First-principles data

Pb7Ge9 (P3m1), in the Sn7Ge9 lattice by PET-OMAD-S (machine-learned potential) (remark: without LO-TO splitting) -> highest-frequency Γ mode without LO–TO splitting 260 cm^-1
Au2SnSb (R-3m) by DFT (PBEsol) -> formation energy per atom -0.10 eV per atom
Bi2STeI2 (P3m1) by rVV10 -> hole conductivity effective mass (directional harmonic mean) 0.787 m_0, Voigt–Reuss–Hill shear modulus 11.41 GPa, isotropic Young's modulus in the Voigt–Reuss–Hill (VRH) scheme 29.61 GPa, C11 48.28 GPa, C12 21.00 GPa
BaPdSiGe2 (Fmm2) by WC -> V/N 20.7 Å3/atom
Sr6SiGeO2 (Imm2), under 2 GPa pressure by HSE06 hybrid DFT -> calculated bandgap 0.53 eV
LiPbN (P63mc) by DFT (PBEsol) -> calculated Eg (direct) 1.091 eV
FeCu2Zn4 (I4/mmm) by optB86b-vdW -> DOS within ~0.2 eV of EF 0.618 states/eV per atom, electron spin polarization in an energy window around EF -39.75 %, maximum spin magnetic moment on a single atom 2.133 Bohr magnetons
AlB2N3 (P-4m2), (001) biaxial strain, ε = +1.5% by HSE06 hybrid DFT -> calculated Eg (direct) 4.492 eV, strain energy per atom 6.340 meV per atom, direction-averaged in-plane stress σip (positive for tension) 9.489 GPa
BaAg2Ge2 (I4/mmm) by optB86b-vdW -> calculated bandgap 0.00 eV
Ba2Se3S (P1) by DFT (PBEsol) -> formation energy per atom -1.43 eV per atom
Ca2CN2Cl2 (C2/m) by TPSSh -> calculated Eg (direct) 5.784 eV
CaSn2Sb (P4/mmm), (001) biaxial strain, ε = -3% by r2SCAN meta-GGA -> V/N 26.7 Å3/atom
Zr3MoCN3 (Amm2) by DFT (PBEsol) -> elastic-constant Debye temperature TD 683.5 K
AgNiIn3 (P3m1) by r2SCAN+rVV10 -> formation energy per atom -0.09 eV per atom
CsKMg2Sb2 (P4mm) by vdW-DF2 -> hole conductivity effective mass (directional harmonic mean) 0.530 m_0
SrGaAlS4 (P4/nbm) by rMS-RPBEl -> calculated Eg (direct) 3.302 eV
Rb2Na2HgAs2 (R-3m), in the K2Na2HgAs2 lattice by DFT (PBEsol) (remark: without LO-TO splitting) -> highest-frequency Γ mode without LO–TO splitting 256 cm^-1
ReRh2 (Cmcm), at 7.5 GPa by r2SCAN meta-GGA (remark: without LO-TO splitting) -> highest-frequency Γ mode without LO–TO splitting 271 cm^-1
Ge5Se6 (C2/m) by DFT (PBEsol) -> calculated bandgap 0.00 eV
Ti2AlN (P63/mmc), +1% uniaxial strain along [1-100] by rVV10 -> DOS within ~0.2 eV of EF 0.481 states/eV per atom
K4CdBi2 (R-3m) by DFT-LDA -> formation energy per atom -0.38 eV per atom
CdPb2S3 (Immm), (001) biaxial strain, ε = +1.6% by DFT (PBEsol) (remark: doubtful) -> average electronic part of the relative permittivity 14.28, long-wavelength index of refraction (isotropic average) 3.779
Mo3In (Cmmm) by LAK -> DOS within ~0.2 eV of EF 0.573 states/eV per atom, Fermi velocity averaged over the Fermi surface 5.111 10⁵ m/s
CaHOF (R3m) by optB88-vdW -> V/N 13.9 Å3/atom